compound & case & functional & remark & equilibrium charge state for any Fermi level position in the Ge gap [e] \\
\hline
Ge dangling bond (backed by three O) with added F near the interface of nitrided GeO2 on Ge(001) & at a depth of 5.1 Å in amorphous GeO$_2$ from interface 1 & HISS & one site in one model; shallow levels aren't counted; a lower structure may be missing & 0.00 \\
V_O defect in the interface region of Al$_2$O$_3$ on Ge(001) & 3.4 Å from the lower Ge(001) interface (interface 2) into the amorphous Al$_2$O$_3$, bonded to 3 Al atoms & r²SCAN & one site in one model; shallow levels aren't counted; a nearby site is lower; a lower state of another sort isn't counted; includes a wider rearrangement of the stack; a lower structure may be missing & 2 \\